| Crystal | Space group | Functional | net magnetization [μB/atom] |
|---|---|---|---|
| Au₂SO₄ (gold(I) sulfate) | C222 | r²SCAN | 0.00 |
| CaSiH | Cmcm | r²SCAN | 0.00 |